ScZrRuAg (P4mm), (110) surface, 6.7 Å film; r2SCAN+D3(BJ); surface energy per unit area 1.81 J/m2
BaSr intermetallic (I4₁/amd, No. 141), (1 1 0) slab, 10.1 Å thick film; N12-SX (remark: doubtful: it includes the strain energy of another functional's geometry); surface energy per unit area 0.42 J/m2
BaPd₂Ga intermetallic (R3̄m, No. 166), (101̄0) slab, 7.6 Å thick film; SOGGA (remark: doubtful: it includes the strain energy of another functional's geometry); surface energy per unit area 1.15 J/m2
YPtZnAl2 (I4mm), (100) surface, 12.2 Å film; PET-MAD-S 1.6 (machine-learned potential); surface energy per unit area 1.53 J/m2
Ba₂TaN₃ (barium tantalum nitride) (C2/c, No. 15), (0 0 1) slab, 19.7 Å thick film; MACE-MPA-0 (machine-learned potential); surface energy per unit area 0.60 J/m2
LaYAuZn intermetallic (P4mm, No. 99), (1 1 0) slab, 10.2 Å thick film; r²SCAN; surface energy per unit area 0.95 J/m2
Mg3Y3RhPd2 (P-62m), (10-10) surface, 19.0 Å film; HSE06 (remark: doubtful: it includes the strain energy of another functional's geometry); surface energy per unit area 1.12 J/m2
MnFe2Ni2 (R-3m), (0001) surface, 4.0 Å film; MEAM (force field); surface energy per unit area 2.24 J/m2
Ti₃MoRu₂ intermetallic (P4/mmm, No. 123), (1 1 0) slab, 8.7 Å thick film; BLYP (remark: doubtful: it includes the strain energy of another functional's geometry); surface energy per unit area 1.98 J/m2
Pd₄Cu intermetallic (I4/mmm, No. 139), (1 1 0) slab, 7.7 Å thick film; BEEF-vdW (remark: doubtful: it includes the strain energy of another functional's geometry); surface energy per unit area 1.45 J/m2
(1 0 0) Ag2 Cd1 Ge1 S4 surface (I4̄2m, No. 121), 8.4 Å thick film; HSE06; surface energy per unit area 0.68 J/m2
RbSnCl₃ (rubidium tin chloride) (P2₁/m, No. 11), (1 0 0) slab, 10.9 Å thick film; LDA (remark: doubtful: it includes the strain energy of another functional's geometry); surface energy per unit area 0.15 J/m2